Calculated properties

We ran MACE-MPA-0 (machine-learned potential) on S substituting for Te in Cu2HgSiSe2Te2 [C2] (1 in 8) and found that its substitution energy is -0.34 eV. When a neutral vacant Ir site (VIr) (site 1 of 2) in tetragonal RuIr2Co [I-4m2] (supercell of 32 atoms) is calculated with r²SCAN, the DOS within ~0.4 eV of EF is 0.996 states/eV per atom, the spin polarization around the Fermi energy is -5.72 %, the total magnetic moment per cell is 21.11 μB and the largest on-site spin moment is 2.052 μB. When monoclinic Mg2Zn2S3Te [Cm] is calculated with r²SCAN, the cell length a is 13.36 angstrom, the unit-cell edge length b is 4.022 angstrom, the c-axis lattice parameter is 7.050 angstrom and the angle between the a and c axes of the conventional cell is 100.4 deg. We ran HSE06 on tetragonal Zr2Rh2In [P4/mbm] and found that its DOS within ~0.2 eV of EF is 0.478 states/eV per atom. We ran r²SCAN on tetragonal Sr4Ca3 [I4/mmm] and found that its cell length a is 4.699 angstrom, its c-axis lattice parameter is 31.99 angstrom, its calculated density is 2.214 g/cc, its mean nearest-neighbour distance is 3.968 angstrom and its minimum interatomic distance is 3.866 angstrom. We ran LDA on chalcopyrite magnesium silicon arsenide and found that its heat of formation is -0.30 eV per atom. We ran optB88-vdW on Br substituting for O (next to 1 Cu) in Ca2CuO3 [Immm] (1 in 15) and found that its DOS within ~0.4 eV of EF is 0.180 states/eV per atom. When a (100) slab of tetragonal Na3AuO2 [P4_2/mnm] (4.8 Å thin film) is calculated with HSE06, the calculated band gap is 2.58 eV.